compound; space group; system; functional; remark; result
NbSn2HfS8; C2/m, no. 12; -; PBEsol; -; formation energy -0.81 eV/atom
Ni4Pt7; P-1, no. 2; -; TM; doubtful: it includes the strain energy of another functional's geometry; formation energy -0.04 eV/atom
Hg2ZnMgTe4; I-42m, no. 121; -; HSE06; -; volume 33.3 Å³/atom
YLaSi2O7; C2/m, no. 12; C2-type order, 67% pairs of dissimilar atoms; PBEsol; -; electron effective mass 0.56 m_e